Simulation summary

The point defect Si_i in AlSb (charge +2, no free-carrier scattering, 1e20 defects/cm³, 300 K, relaxation-time approximation) was studied in r2SCAN + T-matrix and Boltzmann transport (remark: this method missed its lab check on dopants that give free carriers; the defect's scattering is probably a little low), where its cut-off frequency below which phonon modes account for 50% of the lattice heat conduction equals 1.1 THz and its mean free path below which phonons carry 50% of the heat equals 720 nm.
Within r2SCAN + T-matrix and Boltzmann transport, the point defect Pt_i in beta-Si3N4 (neutral, 1e20 defects/cm³, 300 K, relaxation-time approximation) (remark: this method missed its lab check; may not be converged in the phonon mesh; the change in the bonds probably reaches beyond the atoms calculated; this method makes the pure crystal's conductivity far too high) is found to have a cut-off frequency below which phonon modes account for 50% of the lattice heat conduction of 5.2 THz and a mean free path below which phonons carry 50% of the heat of 150 nm.
Within PBEsol (partly with r2SCAN force constants) + T-matrix and Boltzmann transport, the point defect Cr_Mg in MgO (neutral, 4 unpaired electrons, 1e20 defects/cm³, 300 K, relaxation-time approximation) (remark: the same calculation in r2SCAN missed its lab check; leaves out scattering by the defect's spin or reorientation; may not be converged in the phonon mesh; sensitive to a small gap between the defect's levels) is found to have a cut-off frequency below which phonon modes account for 50% of the lattice heat conduction of 6.2 THz and a mean free path below which phonons carry 50% of the heat of 26 nm.
Within r2SCAN + T-matrix and Boltzmann transport, Cr on Si's site in 3C-SiC (space group F-43m) (charge +1, 1 unpaired electron, no free-carrier scattering, 1e20 defects/cm³, 300 K, relaxation-time approximation) (remark: this method missed its lab check on dopants that give free carriers; the defect's scattering is probably a little low; leaves out scattering by the defect's spin or reorientation; may not be converged in the phonon mesh) is found to have a cut-off frequency below which phonon modes account for 50% of the lattice heat conduction of 3.0 THz and a mean free path below which phonons carry 50% of the heat of 1100 nm.
A vacancy on O's site in m-ZrO2 (fourfold O site, neutral, 1e20 defects/cm³, 300 K, relaxation-time approximation) was studied in r2SCAN + T-matrix and Boltzmann transport (remark: this method missed its lab check; the host's anharmonic force constants fit less well than usual; a lower structure may have been missed; this charge state may not be the stable one), where its cut-off frequency below which phonon modes account for 50% of the lattice heat conduction equals 2.9 THz and its mean free path below which phonons carry 50% of the heat equals 26 nm.
Interstitial C in α-Al2O3 (space group R-3c) (charge -2, no free-carrier scattering, 1e20 defects/cm³, 300 K, relaxation-time approximation) was studied in HSE06 (partly with r2SCAN force constants) + T-matrix and Boltzmann transport (remark: the same calculation in r2SCAN missed its lab check on dopants that give free carriers; the defect's scattering is probably a little low), where its cut-off frequency below which phonon modes account for 50% of the lattice heat conduction equals 4.1 THz and its mean free path below which phonons carry 50% of the heat equals 38 nm.
Within PBEsol (partly with r2SCAN force constants) + T-matrix and Boltzmann transport, the point defect Zn_i in β-Ga2O3 (space group C2/m) (charge +2, no free-carrier scattering, 1e20 defects/cm³, 300 K, relaxation-time approximation) (remark: the same calculation in r2SCAN missed its lab check on dopants that give free carriers; the defect's scattering is probably a little low) is found to have a cut-off frequency below which phonon modes account for 50% of the lattice heat conduction of 1.8 THz and a mean free path below which phonons carry 50% of the heat of 72 nm.
Within HSE06 (partly with r2SCAN force constants) + T-matrix and Boltzmann transport, the point defect Co_i in zinc-blende BP (space group F-43m) (charge +1, 2 unpaired electrons, no free-carrier scattering, 1e20 defects/cm³, 300 K, relaxation-time approximation) (remark: the same calculation in r2SCAN missed its lab check on dopants that give free carriers; leaves out scattering by the defect's spin or reorientation; from a small supercell, whose images affect the defect strongly) is found to have a cut-off frequency below which phonon modes account for 50% of the lattice heat conduction of 3.4 THz and a mean free path below which phonons carry 50% of the heat of 570 nm.
The point defect Pt_Ga in GaInZnO4 (space group R3m) (ordered model, neutral, 1 unpaired electron, 1e20 defects/cm³, 300 K, relaxation-time approximation) was studied in r2SCAN + T-matrix and Boltzmann transport (remark: this method missed its lab check; leaves out scattering by the defect's spin or reorientation; the real, disordered material conducts heat much less well), where its cut-off frequency below which phonon modes account for 50% of the lattice heat conduction equals 1.3 THz and its mean free path below which phonons carry 50% of the heat equals 180 nm.
Within PBEsol (partly with r2SCAN force constants) + T-matrix and Boltzmann transport, the point defect Ga_Zn in ZnSe (charge +1, no free-carrier scattering, 1e20 defects/cm³, 300 K, relaxation-time approximation) (remark: the same calculation in r2SCAN missed its lab check on dopants that give free carriers; the defect's scattering is probably a little low) is found to have a cut-off frequency below which phonon modes account for 50% of the lattice heat conduction of 1.2 THz and a mean free path below which phonons carry 50% of the heat of 190 nm.
The point defect Fe_Si in zinc-blende Ge0.5Si0.5 (space group F-43m) (ordered model, charge -2, 4 unpaired electrons, no free-carrier scattering, 1e20 defects/cm³, 300 K, relaxation-time approximation) was studied in r2SCAN + T-matrix and Boltzmann transport (remark: this method missed its lab check on dopants that give free carriers; leaves out scattering by the defect's spin or reorientation; the real, disordered material conducts heat much less well), where its cut-off frequency below which phonon modes account for 50% of the lattice heat conduction equals 1.4 THz and its mean free path below which phonons carry 50% of the heat equals 690 nm.
Within r2SCAN + T-matrix and Boltzmann transport, Fe on B's site in BN (space group F-43m) (charge -1, 4 unpaired electrons, no free-carrier scattering, 1e20 defects/cm³, 300 K, relaxation-time approximation) (remark: this method missed its lab check on dopants that give free carriers; the defect's scattering is probably a little low; leaves out scattering by the defect's spin or reorientation) is found to have a cut-off frequency below which phonon modes account for 50% of the lattice heat conduction of 11 THz and a mean free path below which phonons carry 50% of the heat of 92 nm.
Sr on Ge's site in diamond-cubic Ge (space group Fd-3m) (charge -2, Sr relaxed off the site, like an interstitial beside a vacancy, no free-carrier scattering, 1e20 defects/cm³, 300 K, relaxation-time approximation) was studied in r2SCAN + T-matrix and Boltzmann transport (remark: this method missed its lab check on dopants that give free carriers; rough, as an atom is too loosely held to be harmonic), where its cut-off frequency below which phonon modes account for 50% of the lattice heat conduction equals 1.1 THz and its mean free path below which phonons carry 50% of the heat equals 190 nm.
The point defect O_Te in ZnTe (neutral, O relaxed off the site, 1e20 defects/cm³, 300 K, relaxation-time approximation) was studied in r2SCAN + T-matrix and Boltzmann transport (remark: this method missed its lab check), where its cut-off frequency below which phonon modes account for 50% of the lattice heat conduction equals 0.89 THz and its mean free path below which phonons carry 50% of the heat equals 170 nm.
The point defect S_O in rutile SnO2 (neutral, 1e20 defects/cm³, 300 K, relaxation-time approximation) was studied in PBEsol (partly with r2SCAN force constants) + T-matrix and Boltzmann transport (remark: the same calculation in r2SCAN missed its lab check), where its cut-off frequency below which phonon modes account for 50% of the lattice heat conduction equals 2.6 THz and its mean free path below which phonons carry 50% of the heat equals 62 nm.
The point defect As_i in AlN (neutral, 1 unpaired electron, 1e20 defects/cm³, 300 K, relaxation-time approximation) was studied in HSE06 (partly with r2SCAN force constants) + T-matrix and Boltzmann transport (remark: the same calculation in r2SCAN missed its lab check; leaves out scattering by the defect's spin or reorientation), where its cut-off frequency below which phonon modes account for 50% of the lattice heat conduction equals 4.2 THz and its mean free path below which phonons carry 50% of the heat equals 110 nm.